Computed values

crystal	symmetry	system	theory	remark	result
lone Pb atom on a free-standing graphene membrane with a divacancy, 4 of its perimeter carbon atoms being replaced by O	-	-	RPBE on r2SCAN+rVV10 geometries	the same calculation in r2SCAN+rVV10 missed its lab check	binding energy at the most stable site, relative to the free atom (positive = bound) 0.11 eV; lowest-energy-site energy with respect to an adatom on the pristine monolayer -0.14 eV
the aqueous half-reaction [Ni(NH3)4(H2O)2]³⁺ + e⁻ ⇌ [Ni(NH3)4(H2O)2]²⁺	-	-	ωB97M-V/C-PCM//B3LYP-D4 with no outer waters and a literature proton hydration energy	the same calculation in ωB97M-V/SMD missed its lab check	E⁰ vs. standard hydrogen electrode 2.46 V
amorphous phase of Y2Si2O7	-	one Kr atom, lowest-energy site in one cell, centered 2 Å from the nearest atom of the pristine glass, shortest contact Kr–O 2.89 Å	r2SCAN+rVV10	not checked against measurements; a learned potential made the glass; bonds of the glass change	energy of solution from the gas phase (negative if energetically favourable) 1.06 eV; E_sol(with ZPE) − E_sol(without ZPE) 0.02 eV
tetragonal perovskite lead titanate	-	substitutional arsenic on the oxygen site, site 1b, first coordination shell 1 × Ti, average site–Ti distance 1.76 Å	G₀W₀@r2SCAN + r2SCAN relaxation energies	an unsure finite-size correction; the host's gap is unsure; not converged with the cell's size; not checked against measurements	(7+/5+) level relative to the valence band maximum 0.50 eV
a-InGaZnO4 obtained at a quenching rate of 270 K ps⁻¹	-	O atom (neighbours Zn at 1.96 Å (which has 4 O), Zn at 2.02 Å (4 O), Zn at 2.06 Å (4 O), In at 2.22 Å (5 O)), non-defective cell, melt-quench realization 6, spectrum broadened by 1 eV, photon energies calibrated using the experimental ZnO peak	r2SCAN with half a core hole	not checked against measurements; a learned potential made the glass	O K-edge XANES peak height (absolute cross section, peak 1 of 3) 1.29 Mb; σ_abs at O K-edge peak 2 of 3 0.78 Mb; O K-edge NEXAFS cross section at the 3rd of 3 maxima 0.52 Mb
Ga2O3 (gallium oxide)	R-3c	corundum structure, uniaxial tension along [0001], all other stress components relaxed	r2SCAN meta-GGA	past the first instability in r2SCAN; on a coarse k-mesh that may miss the band edges	band gap at the r2SCAN maximum stress 1.08 eV
pre-reaction complex of the gas-phase ligand exchange Al(CH3)2Cl + SiH(CH3)3 → AlH(CH3)Cl + Si(CH3)4	-	spin-zero state	ωB97X-D3(BJ)	-	d(Si–C) for the bond formed by the reaction 3.89 Å; Mayer bond order for the silicon–carbon bond established in the course of the reaction 0.00
sulfur diffusion along the CSL heterointerface of Cu(111) and N-terminated TaN(0001) in the WC structure	-	4:3 surface unit cells, twist angle 30°, in-plane strain in TaN of -0.6% and -0.6%	r2SCAN meta-GGA	this method missed its lab check; an idealized interface	activation energy for migration of the S–vacancy pair on Cu sites along [-101] 0.88 eV; activation energy for migration of the S–vacancy pair on Cu sites along [1-21] 0.88 eV
OH-terminated amorphous HfO2 (6.7 OH nm⁻²)	-	C atom (bonded to 3 H and C; one of 2 alike) of intact adsorbed acetylacetone (enol), adsorbed at an areal density of 0.84/nm²	r2SCAN ΔSCF on r2SCAN+rVV10 geometries	not checked against measurements; one small patch, and a learned potential made the glass	core-level C 1s binding-energy shift relative to C bonded to 3 H and C in gaseous Hacac, a mean over 2 such atoms -1.09 eV; initial-state part of the C 1s shift (relative to C bonded to 3 H and C in gaseous Hacac, a mean over 2 such atoms) 0.13 eV; final-state (screening) part of the C 1s shift (relative to C bonded to 3 H and C in gaseous Hacac, a mean over 2 such atoms) -1.22 eV
amorphous In-Ga-Zn-O (In:Ga:Zn = 2:1:2)	-	O atom (bonded to 1 Ga and 3 Zn; 3.19 Å from the defect) at an O vacancy holding one H (charge -1; as H on metal; the missing O was bonded to 1 Ga and 3 Zn; nearest metals Zn at 1.7 Å, Ga at 2.1 Å, Zn at 2.5 Å, Zn at 2.8 Å and In at 2.8 Å)	LAK on r2SCAN geometries	such values missed their lab check; a learned potential made the glass; it may ionize in a larger cell; metals trap two of the electrons, and in HSE06 such forms are almost never as stable as charge +1	¹⁷O quadrupole coupling constant (C_Q) 3.88 MHz
amorphous In-Zn-O with In:Zn = 1:2	-	In atom (bonded to 5 O; to 4 O without the defect; 3.26 Å from the defect) at an O vacancy (charge +2; the missing O was bonded to 1 In and 3 Zn; nearest metals Zn at 1.8 Å, In at 2.5 Å, Zn at 2.5 Å, Zn at 2.6 Å and In at 3.3 Å)	r2SCAN meta-GGA	such values missed their lab check, which had only other elements; a learned potential made the glass; includes a lasting rearrangement of the glass	QCC C_Q for In-115 -218 MHz; asymmetry ηQ of the quadrupole coupling tensor 0.63
the reaction MoCp(CO)2(NO)* → Mo(cyclo[CCHCHCHCH])(CO)2(NO)* + H* on Mo(111)	-	-	optB88-vdW//rev-vdW-DF2	the same calculation in rev-vdW-DF2 missed its lab check; an adsorbate's ring lies on the surface, and has nearly left its metal; the barrier may be too low, as DFT didn't follow the whole path; it probably has a faster way to split	barrier height from the adsorbed reactant to the transition state 1.03 eV
vacancy of Mo beside O on Te's site in free-standing monolayer 2H-MoTe2	-	-	HSE06 hybrid DFT	a charge is only barely stable; such values missed their lab check	(+/0) level relative to the valence band maximum 0.14 eV; (+/0) level's depth below the conduction band minimum 1.43 eV; ε(+1/0) vs. vacuum -5.08 eV
O(2×1)/W(110) with threefold-hollow adsorption at θ_O = 0.5	-	Cl atom (bonded to 3 W of the surface) of reacted HfCl4 (split into Cl3Hf (on O and W) and Cl (on W)), adsorbed at an areal density of 0.88/nm²	r2SCAN ΔSCF on r2SCAN+rVV10 geometries	its lab check passed, but had no case like this; other products may be lower	EB(Cl 2p3/2) (EF = 0, calibrated to one experimental line) 199.26 eV
GaAs(110), with one OH on each top Ga and one H on each top As	-	Cl atom (in Cl3Ti; bonded to Ti; accepting an H bond from O; one of 3 alike) of the adsorbed product of the step O-H* + TiCl4 → O-TiCl3* + HCl, coverage 0.74 per nm²	r2SCAN+rVV10	the surface is metastable, as it has a lower form; the product may have lower forms	bonded Cl–Ti distance 2.22 Å; accepted H-bond length (H···acceptor, O donor) 2.57 Å; vertical distance above the highest heavy atom of the adsorbate-free surface 2.4 Å
m-ZrO2 (-111) slab in vacuum (P21/c, 6 cation layers)	-	bare slab, 2 Ga_Zr + 1 V_O per 44 Å² cell, Ga in the middle layers	r2SCAN+rVV10	not checked against measurements	mean Δ bond vector, doped vs undoped, cation layer 1 from the surface, symmetrized over both faces 0.09 Å; mean Δ bond vector, doped vs undoped, cation layer 2 from the surface, symmetrized over both faces 0.14 Å; mean Δ bond vector, doped vs undoped, cation layer 3 from the surface, symmetrized over both faces 0.32 Å
protonolysis reaction Sn(CH3)2F2(g) + HF(g) → Sn(CH3)F3(g) + CH4(g)	-	-	CCSD(T)//ωB97X-D3(BJ)	-	ΔrH(298 K) -57.1 kJ mol⁻¹
clean GaAs(001)-c(4×4)β, strained by −3.0% in its plane	-	neutral In atom on Ga's site, 1.20 nm² cell	r2SCAN+rVV10	-	d_mean of the In–host bonds, In in the 3rd atomic layer 2.62 Å; mean In-host bond length, fifth atomic layer 2.57 Å; mean length of the In atom's bonds to the host (in the seventh atomic layer) 2.57 Å; average In–host bond length, ninth atomic layer 2.56 Å
bare Rh(111) surface	-	Si atom (in Cl2Si; bonded to 2 Cl, and to 3 Rh of the surface) of reacted SiHCl3 (split into Cl2Si (on Rh), H (on Rh) and Cl (on Rh)), adsorbed at an areal density of 1.01/nm²	RPBE ΔSCF on r2SCAN+rVV10 geometries	not checked against measurements; other products may be lower	EB(Si 2p3/2) + φ(adsorbate-free surface) − EB(Si 2p3/2 of gaseous SiHCl3, site bonded to H and 3 Cl) -4.00 eV
bilayer of H-MoSeTe (Te-Mo-Se from the bottom) on H-MoSeTe (Se-Mo-Te from the bottom) in AbA BcB stacking	-	site letters run upward through the stack, cations lowercase and anions uppercase	HSE06 on r2SCAN+rVV10 geometries	not checked against measurements	energy of the valence band top at K measured from the vacuum level above -5.909 eV; layer 1 character of the valence-band maximum (bottom layer = 1) 1 %; layer 2 character of the valence-band maximum (bottom layer = 1) 99 %; conduction band edge Ec at 0.58 of the Γ–K distance from the zone center, relative to the vacuum level on the upper side -4.260 eV; layer-projected weight of the conduction band minimum (CBM) on layer 1 from the bottom 57 %; layer-projected weight of the conduction band minimum (CBM) on layer 2 from the bottom 43 %
Si(001)-(2×1):H surface (termination intact outside the sites involved)	-	band of the antisymmetric deformation of GeH3 bonded to Ge (2 modes per cell) at the reacting site after the step Ge2H6(g) → Ge2H5* + H* (at the two atoms of one dimer (bare Ge and bare Ge)), lateral cell size 2.4 nm²	DFT (PBEsol)	the product may have lower forms	harmonic band position averaged over modes with intensities as weights 835 cm⁻¹
Al3Sc (scandium trialuminide)	Pm-3m	free-standing 2.53 nm diameter [100] nanowire, 120 atoms per unit cell, composition Al90Sc30, T = 300 K, transport along the wire axis	PBEsol on rescaled r2SCAN geometries	not checked against measurements	ballistic conductance Gb 23.3 G₀; ballistic conductance per unit cross-sectional area 0.362 ×10¹⁵ S/m²; ballistic conductance per area normalized to the bulk value 0.620; electrical conductivity normalized to the bulk value for the same constant relaxation time 0.356
ScF3(100) at its fivefold site	-	ligand transfer F* + AlCl(CH3)2 → CH3* + AlFCl(CH3), which hands CH3 to a top Sc atom (originally bonded to 5 F; already with 2 CH3 in place of as many F), lateral cell area of 1.62 nm²	r2SCAN+rVV10	-	Bader charge of the reacting F atom in the activated complex -0.86 e; Bader charge of the reacting Al atom in the activated complex 2.48 e; Bader charge of the reacting C atom in the activated complex -0.50 e
CdF2(111)	-	ligand transfer F* + AlCl(CH3)2 → Cl* + AlF(CH3)2, which hands Cl to a top Cd atom (originally bonded to 7 F), 1.50 nm² cell	rev-vdW-DF2//r2SCAN+rVV10	not checked against measurements	ΔE of the deepest bound state found vs. the separated reactants -2.63 eV; ΔE_reaction, most strongly bound state found to noninteracting products 1.66 eV
wurtzite aluminum nitride	-	lithium-silicon pair (Li_Al–Si_Al), charge 0, spin 1/2, about C1 symmetry, nucleus: N with 4 Al at 1.89 to 1.90 Å, 2.88 Å from the atom with the most spin	PBEsol on HSE06 geometries	-	¹⁴N Fermi contact hyperfine constant 2.49 MHz; axial part b of the ¹⁴N hyperfine interaction (A∥ = a_iso + 2b) 2.51 MHz; CQ(¹⁴N) 0.29 MHz; Voronoi atomic spin population ρ 0.047 electrons
amorphous Ga-Zn oxide (Ga:Zn = 1:5)	-	O atom (bonded to 3 Ga at 1.86 to 2.11 Å), defect-free, quenched sample 6	LAK on r2SCAN geometries	such values missed their lab check; a learned potential made the glass	¹⁷O quadrupole coupling constant (C_Q) 3.68 MHz
cubic aluminum arsenide	-	diffusion of the Ga_Al-V_Al complex, path: the lowest for long-range travel, charge -3	r2SCAN meta-GGA	a rival form or path lies close; not checked against measurements	migration volume ΔVm = ∂Em/∂P 0.0 Å3; strain derivative of the migration barrier for biaxial strain in the (001) plane (tensile positive), minimum over orientations -45 meV/%; biaxial strain sensitivity of the activation energy for migration, (001) plane, tension positive, signed maximum over orientations 89 meV/%; min. dE_m/dε over orientations (uniaxial stress ∥ [110], tensile ε > 0) -26 meV/%; highest change in migration barrier per unit tensile strain over all orientations, uniaxial stress along [110] 54 meV/%
zinc-blende GaP	F-43m	N on P's site next to Zn on Ga's site, charge -1, atom: Zn with 1 N at 2.13 Å and 3 P at 2.41 Å, part of the defect	PBEsol ΔSCF on r2SCAN geometries	such values missed their lab check, which had only other elements; one k-point can split like atoms by about 0.3 eV	Zn 2p core-level shift with respect to Zn_Ga in the -1 charge state 0.08 eV
amorphous phase of Sc2O3	-	one Ar atom, at one cell's bottleneck, in a ring of 4 Sc and 4 O atoms, centred 1.15 Å from the nearest atom of the undisturbed glass, closest contact Ar to O 2.44 Å	PBE0-D3(BJ) on r2SCAN+rVV10 geometries	not checked against measurements; a learned potential made the glass; bonds of the glass change; a lower path may be missing	permeation activation energy EP (maximum along the most favorable pathway through the glass, measured from the free gas) 4.39 eV; diffusion barrier (highest point on the lowest-barrier path through the glass, relative to the lowest-energy site) 3.18 eV
clean GaN(10-10) surface	-	C atom (in C8H13Pt; bonded to 3 H and C) of reacted Pt(MeCp)Me3 (split into C8H13Pt (on Ga and N) and CH3 (on Ga)), adsorbed at an areal density of 1.01/nm²	PBEsol ΔSCF on r2SCAN+rVV10 geometries	its lab check passed, but had no case like this; other products may be lower	C 1s binding energy (referenced to the vacuum level of the adsorbate-free surface, calibrated to one measured line) 290.17 eV
BP (space group F-43m) doped with C to 2.7×10²¹ cm⁻³ (6.25% substitution of P)	-	periodic charge-neutral doping, pristine r2SCAN lattice constants	r2SCAN meta-GGA	the same calculation in HSE06 missed its lab check	Δm*_opt/m*_opt due to SOC (undoped host, rigid bands, same p) 1 %
diamond(100)-2×1 with two H per surface dimer, one on each atom	-	etch step (*C)2CH2 + H(g) → (*C)CH3 + *C• (H• breaking the C-C back bond; once the site has reacted with 1 H2), lateral cell area of 1.01 nm²	r2SCAN+rVV10	-	new C–H bond length in the product 1.09 Å